- HfZr₃STe₇ (space group P3m1), neutral point defect Zr_Te (site 4 of 7), supercell size: 48 atoms, reference: pure elements: optPBE-vdW (remark: doubtful: it includes the strain energy of another functional's geometry) defect formation enthalpy ΔHf 2.99 eV
- YAlSi, (110) surface slab, roughly 7 angstroms thick, using the ordered phase's crystallographic axes, outermost aluminum atoms replaced by gallium: HSE06 N(E) within ~0.2 eV of EF 0.334 states/eV per atom
- (110)-oriented AgCu₄ surface (space group I4/mmm), slab thickness = 7.5 Å: HSE06 WF 4.26 eV
- CuAl₅ (space group P4/mmm), point defect Si_Al (site 1 of 3), 1/20 substitution: r²SCAN a 2.776 angstrom, unit-cell edge length c 11.65 angstrom, average distance from the dopant site to its 12 nearest neighbors 2.826 angstrom, change in average atomic volume -0.753 %